First-principles data

formula & system & functional & result \\
\hline
[Sn(C2H4NO2)(OH)3(H2O)] in water & octahedral, singlet, ligand bound by 1 amine N and 1 carboxyl O; ligand, in any protonation state: glycinate & B3LYP-D4/C-PCM with 12 explicit outer waters & mean bond length from Sn to the ligand's carboxyl O 2.141 Å; mean bond length from Sn to the ligand's amine N 2.210 Å; mean bond length from Sn to hydroxide 2.044 Å; mean bond length from Sn to water 2.204 Å; number of hydrogen bonds donated to the outer waters 7; number of hydrogen bonds accepted from the outer waters 7 \\
[Sn(C3H2O4)(H2O)2] in water & seesaw, singlet, ligand bound by 2 carboxyl O; ligand, in any protonation state: malonate & B3LYP-D4/C-PCM with 12 explicit outer waters & mean bond length from Sn to the ligand's carboxyl O 2.231 Å; mean bond length from Sn to water 2.447 Å; number of hydrogen bonds donated to the outer waters 4; number of hydrogen bonds accepted from the outer waters 5 \\
Sn(C2O4)(OH)4²⁻ (aq) & octahedral, singlet, ligand bound by 2 carboxyl O; ligand, in any protonation state: oxalate & B3LYP-D4/C-PCM with 12 explicit outer waters & mean bond length from Sn to the ligand's carboxyl O 2.178 Å; mean bond length from Sn to hydroxide 2.053 Å; number of hydrogen bonds donated to the outer waters 4; number of hydrogen bonds accepted from the outer waters 9 \\